Simulation summary

A Hg atom occupying a Ga lattice site (Hg_Ga) in Ga1 In1 O4 Zn1 (space group P2/m) (cation-ordered structure, total magnetic moment 0 μB for q = +1 and 1 μB for q = 0) was studied in r2SCAN meta-GGA (remark: one charge would lose its carrier to a band; this method missed its lab check), where its transition level above valence band (+1/0) equals -0.13 eV and its transition level below conduction band (+1/0) equals 1.92 eV.
Within LDA on r2SCAN+rVV10 geometries, a freestanding (101)-oriented HfO2 thin film 4 cation layers thick, cut from the ferroelectric orthorhombic Pca2_1 phase (c as polar axis, F⁻ bound to the positive polar surface and F on O sites of the negative one, areal density 1 per 36 Å² each) (remark: not checked against measurements) is found to have a surface energy (mean of both faces, relative to the crystal and free HF and H2O at 0 K) of 1.25 J/m², an energy relative to the bulk monoclinic (P21/c) phase and free HF and H2O at 0 K of 757.0 meV per cation, an energy of the crystal that it was cut from relative to the bulk monoclinic (P21/c) phase of 48.6 meV per cation, an energy change from the bare film (per pair of charges put on the faces, taking up HF and giving off H2O, negative if favorable) of -3.506 eV and a vacuum level at the polarization's positive face minus that at its negative face of -0.66 eV.
Within r2SCAN meta-GGA, an excess Mg atom dissolved in OSG (SiCOH) with 1 methyl : 3 Si (for q = 0, averaged over cells with only the lowest-energy site of each counted) (remark: this method missed its lab check; the glass is a bond-switching model) is found to have a distance from Mg to its nearest atom of 1.86 Å.
An erbium substitutional on indium in ordered In$_{0.125}$Al$_{0.875}$N (space group Cm) (ordered phase of the alloy) was studied in DD-RSH-CAM, where its lowest stable charge equals 0.00 e.
Within ωB97M-V/C-PCM//B3LYP-D4, the aqueous reaction H2O + H16OSi10 (SMILES O[SiH]1[SiH]2[SiH2][SiH]3[SiH2][SiH]([SiH2]2)[SiH2][SiH]1[SiH2]3) → H18O2Si10 (SMILES O[SiH](O)[SiH]1[SiH2][SiH]2[SiH2][SiH2][SiH2][SiH]([SiH2]2)[SiH2]1) (un-ionized molecules at 1 M in pure water, without explicit solvation) (remark: checked against only a few measurements) is found to have a Gibbs energy of reaction at 25 °C of -61.1 kJ/mol.
Within r2SCAN ΔSCF on r2SCAN+rVV10 geometries, a C atom (in C2H6ClSi; bonded to 3 H and Si; one of 2 alike) of reacted SiMe2Cl2 (split into C2H6ClSi (on O and Ru) and Cl (on Ru)) on Ru(0001) with a quarter monolayer of atomic oxygen adsorbed at hcp hollows in a (2×2) arrangement (θ = 0.99 nm⁻²) (remark: its lab check passed, but had no case like this; other products may be lower; the hole is probably overscreened in this small cell) is found to have a core-level C 1s binding energy (from the Fermi level, calibrated to one measured line) of 284.44 eV.
Within a mean-field microkinetic model on r2SCAN+rVV10//rev-vdW-DF2 (worse than guessing on published processes), the Ir(EtCp)(CO)2/purge/H2O2/purge cycle for thermal ALD of Ir on Ir(111) (doses: 10 Pa for 2 s then 100 Pa for 10 s, with 5 s purges) (remark: this model missed its lab check; the precursor already loosens a ligand as it lands; the model has no sink for the precursor's carbon, so any that stays limits growth; no growth of Ir, with solid C favoured; that may be false, as this functional puts deposition too far uphill) is found to have a net Ir growth per cycle (100 °C) of 0.00 atoms/nm² and a net Ir growth per cycle (200 °C) of 0.0077 atoms/nm².
NiCp2 adsorbed on hydroxylated α-Al2O3(0001), with 15.3 bridging OH per nm² (undissociated, 0.73 molecules/nm²) was studied in rev-vdW-DF2//r2SCAN+rVV10 (remark: not checked against measurements), where its adsorption energy (negative if bound) equals -0.65 eV.
Within PBE0-D3(BJ), gaseous ReO3(NEtMe) is found to have a dipole moment of 5.28 D, a HOMO energy of -7.82 eV, a theoretical HOMO-LUMO gap of 5.28 eV, a zero-point energy of 317.4 kJ/mol, a standard entropy at 298 K of 426 J/(mol K) and a harmonic wavenumber of the strongest infrared band of 1006 cm-1.
Within PBE0-D3(BJ)//ωB97X-D3(BJ), the gas-phase dissociative ionization e⁻ + Al(OMe)3 → Al(OMe)2⁺ + OCH3 + 2 e⁻ (remark: not checked against measurements) is found to have a thermochemical threshold energy at 0 K of 11.54 eV.
tetragonal (P42/nmc) HfO2 with Zr on 75% of the cation sites, with the dopants filling adjacent cation planes in turn, normal to the polar phase's c axis (stress-free, Zr24Hf8O64 cell) was studied in r2SCAN+rVV10, where its effective coordination number of Zr equals 6.7, its mean bond length of Zr equals 2.157 Å, its effective coordination number of Hf equals 6.5, its mean bond length of Hf equals 2.137 Å, its effective coordination number of O equals 3.3 and its mean bond length of O equals 2.152 Å.
A Ru atom occupying a Cu lattice site (Ru_Cu) in Cu2 O1 (space group Pn-3m) was studied in r2SCAN with HSE06 band edges, where its zero phonon line (electron capture at charge +1) equals 1.04 eV, its relaxation energy (electron capture at charge +1) equals 0.06 eV and its emission width at 300 K (electron capture at charge +1) equals 0.13 eV.